DFT results

## α-cristobalite SiO2(101) with 4.9 single silanols per nm², etch step (*NH)SiF(CH3)2 + HCl(g) → *NH2 + SiClF(CH3)2(g) (HCl breaking the last Si-N back bond), 1.63 nm² cell
transition-state theory on RPBE//r2SCAN+rVV10 results
remark: r2SCAN+rVV10 missed its lab check on barriers; a higher saddle may lie on the way; the saddle covers only a later part of the step
log₁₀[r(1 Torr, 25 °C)/s⁻¹] for reaction from the gas phase (r per free site): -9.5
log₁₀[r(1 Torr, 250 °C)/s⁻¹] for reaction from the gas phase (r per free site): -4.6
log₁₀[r(1 Torr, 600 °C)/s⁻¹] for reaction from the gas phase (r per free site): -2.0
log10 of the rate constant in s⁻¹ for passage from the adsorbed state through the TS at 25 °C: -1.5

## H/Si(100)-(2×1) with one H at each end of every dimer, reaction Si-H* + BMe3 → Si-BMe2* + CH4 (ligand exchange on a hydrogen-ended surface), 1.18 nm² supercell
transition-state theory on HSE06-D3(BJ)//r2SCAN+rVV10 with a ωB97M-V cluster correction results
remark: not checked against measurements
log10 of the pseudo-first-order rate constant (s⁻¹) for reaction of a free site with the gas at 1 Torr and 100 °C: -12.8
log10 of the pseudo-first-order rate constant (s⁻¹) for reaction of a free site with the gas at 1 Torr and 200 °C: -10.1
log10 of the pseudo-first-order rate constant (s⁻¹) for reaction of a free site with the gas at 1 Torr and 300 °C: -8.3
log10 of the pseudo-first-order rate constant (s⁻¹) for reaction of a free site with the gas at 1 Torr and 400 °C: -7.0
lg(k/s⁻¹) for passage over the barrier from the adsorbed state at 100 °C: -6.0
lg(k/s⁻¹) for passage over the barrier from the adsorbed state at 200 °C: -2.5

## hydrogen-terminated Ge(110) surface, reaction SiH3CH3(g) + H* → SiH2CH3* + H2(g) (exchange with a surface group; the two bonds swap partners) at a surface Ge atom, 1.36 nm² surface cell
transition-state theory on r2SCAN+rVV10 results
remark: not checked against measurements
log10 of the gas-surface reaction rate in s⁻¹ per free site at a reactant gas pressure of 1 Torr and 300 °C: -15.7
log10 of the gas-surface reaction rate in s⁻¹ per free site at a reactant gas pressure of 1 Torr and 400 °C: -13.0
log10 of the gas-surface reaction rate in s⁻¹ per free site at a reactant gas pressure of 1 Torr and 500 °C: -10.9
common logarithm of the rate constant in s⁻¹ for the adsorbed reactant to cross the barrier at 300 °C: -7.2